Compound & Symmetry & Case & Method & Remark & Energy of substitution [eV] \\
\hline
Cd3ZnS2Se2 & Cmm2 & As dopant on a Se site, 1/8 substitution & PBEsol & - & 2.10 \\
In2Ga5Sb7 & I-4m2 & Cd dopant on a Ga site (site 1 of 3), 1/10 substitution & LDA & doubtful: it includes the strain energy of another functional's geometry & 0.71 \\
Mg4Ir2GeSi & P-6m2 & Al dopant on a Ge site, 1/4 substitution & r2SCAN+SOC & - & -0.20 \\
sinoite (Si2N2O) & - & H dopant on an O site, 1/12 substitution & MACE-MPA-0 (machine-learned potential) & - & 5.39 \\
PuGe3 & P4/mmm & W dopant on a Pu site, 1/8 substitution & MACE-MPA-0 (machine-learned potential) & - & 3.89 \\
L12 PtCu3 & - & Fe dopant on a Cu site, 1/24 substitution & HSE06 & - & -0.35 \\
galena (PbS) & Fm-3m & Nb dopant on a Pb site, 1/16 substitution & HSE06 & doubtful: it includes the strain energy of another functional's geometry & 0.82 \\
Pt3In4 & R-3m & Ga dopant on an In site (7-fold site), 1/16 substitution & HSE06 & - & -0.23 \\